Simulation summary

Calculations on Sr3Zn7Al2 in R-3m with r²SCAN yield a mean Bader charge (Sr) of 1.26 e, a mean Bader charge (Zn) of -0.65 e and a mean Bader charge (Al) of 0.37 e. Calculations on orthorhombic YMgNi in Pmma with r²SCAN yield a mean Bader charge (Y) of 1.46 e, a mean Bader charge (Mg) of 1.05 e and a mean Bader charge (Ni) of -2.51 e. With r²SCAN, we obtain for orthorhombic Th5AsS4 in Immm a mean Bader charge (Th) of 1.76 e, a mean Bader charge (As) of -1.90 e and a mean Bader charge (S) of -1.72 e. Calculations on rhombohedral V4Cr in R-3m with r²SCAN yield a mean Bader charge (V) of 0.19 e and a mean Bader charge (Cr) of -0.75 e. With r2SCAN+rVV10, we obtain for rhombohedral K2AgIrCl6 in R-3 a mean Bader charge (K) of 0.87 e, a mean Bader charge (Ag) of 0.68 e, a mean Bader charge (Ir) of 1.03 e and a mean Bader charge (Cl) of -0.58 e. With r2SCAN+rVV10, we obtain for tetragonal BaSc2Bi2 in I4/mmm a mean Bader charge (Ba) of 1.31 e, a mean Bader charge (Sc) of 1.26 e and a mean Bader charge (Bi) of -1.92 e. With r²SCAN, we obtain for cubic Yb2FeS4 in Fd-3m a mean Bader charge (Yb) of 1.76 e, a mean Bader charge (Fe) of 1.33 e and a mean Bader charge (S) of -1.21 e. With r²SCAN, we obtain for hexagonal Ta3S4 in P63/m a mean Bader charge (Ta) of 1.48 e and a mean Bader charge (S) of -1.11 e. With r2SCAN+rVV10, we obtain for monoclinic C4HBr2NO2 in P21/c a mean Bader charge (C) of 0.75 e, a mean Bader charge (H) of 0.54 e, a mean Bader charge (O) of -1.21 e, a mean Bader charge (N) of -1.33 e and a mean Bader charge (Br) of 0.09 e. Calculations on C16H15F6N2P in P-1 with r2SCAN+rVV10 yield a mean Bader charge (C) of 0.14 e, a mean Bader charge (H) of 0.10 e, a mean Bader charge (P) of 3.99 e, a mean Bader charge (N) of -1.34 e and a mean Bader charge (F) of -0.83 e. With r²SCAN, we obtain for tetragonal Zr2Sn in P4/nmm a mean Bader charge (Zr) of 0.92 e and a mean Bader charge (Sn) of -1.84 e. Calculations on monoclinic C12H12BrNO5 in P21 with r2SCAN+rVV10 yield a mean Bader charge (C) of 0.23 e, a mean Bader charge (H) of 0.12 e, a mean Bader charge (O) of -0.90 e, a mean Bader charge (N) of 0.36 e and a mean Bader charge (Br) of -0.04 e. With r2SCAN+rVV10, we obtain for anti-Th3P4-type Tb4Bi3 a mean Bader charge (Tb) of 1.32 e and a mean Bader charge (Bi) of -1.76 e. Calculations on triclinic C14H17ClN2O3 in P-1 with r2SCAN+rVV10 yield a mean Bader charge (C) of 0.28 e, a mean Bader charge (H) of 0.08 e, a mean Bader charge (O) of -1.19 e, a mean Bader charge (N) of -0.68 e and a mean Bader charge (Cl) of -0.29 e. Calculations on orthorhombic Mg5NiPt6 in Immm with r²SCAN yield a mean Bader charge (Mg) of 1.62 e, a mean Bader charge (Ni) of 0.28 e and a mean Bader charge (Pt) of -1.40 e. With r²SCAN, we obtain for orthorhombic Mg8Pt2Zn in Immm a mean Bader charge (Mg) of 1.45 e, a mean Bader charge (Pt) of -4.30 e and a mean Bader charge (Zn) of -3.04 e.